formula  space group  system  theory  net magnetic moment μ [μB per atom]
VSnS2Se2  P3m1, #156  under biaxial strain of +0.75% in the (0001) plane  LDA  0.17
AuNiO2  P6_3/mmc, #194  uniaxial ε_[1-100] = +3%, ε⊥ = 0  LDA  0.14
MoCo  R-3m, #166  under biaxial strain of -1.5% in the (0001) plane  PBE  0.00
chromium thiobromide  -  2D slab, -2.4% in-plane uniaxial strain perpendicular to the shortest lattice vector  HSE06  1.00